Zn4TeSSe2 (I-4), 1 + 1 superlattice / r2SCAN / mean atomic volume: 23 Å3/atom
Y<sub>3</sub>PTe<sub>2</sub> (P-3m1) / MS-PBEl / density of states N(E) averaged over approximately E<sub>F</sub> ± 0.4 eV: 0.454 states/eV per atom